Computed values

We ran r²SCAN on Al$_6$N$_5$P (P3m1) (-2% biaxial strain in the (0001) plane) and found that its average DOS within approximately ±0.4 eV of the Fermi level is 0.077 states/eV per atom and its average of the two in-plane principal stresses (tension taken as positive) is -6.829 GPa.
We ran PW91 on MgIn$_2$TiO$_6$ (P4/mmm) (remark: doubtful: it includes the strain energy of another functional's geometry) and found that its ΔH$_f$ is -1.74 eV per atom.
We ran GGA-PBEsol on a 2D sheet of Sn$_2$W$_2$S$_4$Te$_3$Se and found that its ΔH$_f$ is -0.16 eV per atom.
We ran GFN1-xTB (tight binding) on CuI (P3m1) (remark: doubtful: it relaxed to a cell whose proportions differ from the given one's by over 8%) and found that its energy relative to wurtzite is 147.3 meV per atom.